DFT results

rev-vdW-DF2//r2SCAN+rVV10 gives a neutral As atom on Si's site in clean 2×1-reconstructed Si(001) with two top layers of Ge (2.36 nm² cell) (remark: r2SCAN+rVV10 missed its lab check; the reference has a trapped carrier, so it depends on that one's depth) a segregation energy from the ninth atomic layer to the third atomic layer (between the dimer rows) (negative if favourable) of -0.23 eV, a segregation energy from the ninth atomic layer to the third atomic layer (under a dimer row) (negative if favourable) of -0.46 eV, a segregation energy from the ninth atomic layer to the fourth atomic layer (between the dimer rows) (negative if favourable) of -0.18 eV, a segregation energy from the ninth atomic layer to the fourth atomic layer (under a dimer row) (negative if favourable) of -0.32 eV and a segregation energy from the ninth atomic layer to the sixth atomic layer (negative if favourable) of -0.14 eV. rev-vdW-DF2//r2SCAN+rVV10 predicts that a neutral In atom on Si's site in clean Si(001)-2×1, with its top two layers of Ge (2.36 nm² cell) (remark: r2SCAN+rVV10 missed its lab check) has a segregation energy from the ninth atomic layer to the third atomic layer (between the dimer rows) (negative if favourable) of -0.79 eV, a segregation energy from the ninth atomic layer to the fourth atomic layer (between the dimer rows) (negative if favourable) of -0.48 eV and a segregation energy from the ninth atomic layer to the sixth atomic layer (negative if favourable) of -0.15 eV.